Calculated properties

Ag2AlTeSe4 in P1, Si_Al, 1 in every 4 substituted by PBEsol -> density of electronic states g(E) within roughly 0.4 eV on either side of the Fermi level 0.348 states/eV per atom
ZnVAlO4 in Imma, Mn_V, 1 in every 4 substituted by r2SCAN+rVV10 -> density of electronic states g(E) within roughly 0.4 eV on either side of the Fermi level 0.169 states/eV per atom, spin polarization near the Fermi level 99.99 %, net spin magnetisation per cell 10 μB, max. atomic spin moment ms 3.490 μB
TaCo4Ag in F-43m by HISS -> density of electronic states g(E) within roughly 0.4 eV on either side of the Fermi level 0.453 states/eV per atom, spin polarization near the Fermi level -34.15 %, max. atomic spin moment ms 1.972 μB
YScSe2 in R3m by v2-sregTM -> density of electronic states g(E) within roughly 0.4 eV on either side of the Fermi level 0.466 states/eV per atom
NbRhCu4 in F-43m, Fe_Rh, 1 in every 4 substituted by OFR2 -> density of electronic states g(E) within roughly 0.4 eV on either side of the Fermi level 0.504 states/eV per atom, spin polarization near the Fermi level -13.71 %, net spin magnetisation per cell 0.852 μB, max. atomic spin moment ms 2.188 μB
Y5Zr3N8 in R-3m, neutral v_Zr, 32 atoms/cell by v2-sregTM -> density of electronic states g(E) within roughly 0.4 eV on either side of the Fermi level 0.124 states/eV per atom
BaPtCu in P-6m2, La_Ba, 1 in every 8 substituted by r2SCAN -> density of electronic states g(E) within roughly 0.4 eV on either side of the Fermi level 0.397 states/eV per atom
Li5AgCu in Imm2 by HSE12 -> density of electronic states g(E) within roughly 0.4 eV on either side of the Fermi level 0.301 states/eV per atom
Ba2MgAg2 in P4/mbm, neutral Ag_i, 30 atoms/cell by r2SCAN -> density of electronic states g(E) within roughly 0.4 eV on either side of the Fermi level 0.658 states/eV per atom
Mg3YCu8 in P1, neutral v_Cu (site 3 of 4), 36 atoms/cell by MS-B86bl -> density of electronic states g(E) within roughly 0.4 eV on either side of the Fermi level 0.450 states/eV per atom
Pd5CuSn2 in Pbam, neutral N_i, 32 atoms/cell by vdW-DF3-opt2 -> density of electronic states g(E) within roughly 0.4 eV on either side of the Fermi level 0.358 states/eV per atom
MgAgSe2O6 in C2/m, I_Se, 1 in every 6 substituted by mBEEF -> density of electronic states g(E) within roughly 0.4 eV on either side of the Fermi level 0.210 states/eV per atom